Crystal, Space group, Case, Theory, Remark, Result
Zr2VAl3, "R-3m, rhombohedral", -, r²SCAN, -, N(E) within ~0.2 eV of E_F 0.739 states/eV per atom; spin polarization near E_F -1.39 %; largest on-site spin moment 1.323 μ_B
BaTeSe2, P4mm, -2% biaxial strain in the (001) plane, WC, "doubtful: the k-points may have missed a band edge, or a crossing of bands", N(E) within ~0.2 eV of E_F 0.010 states/eV per atom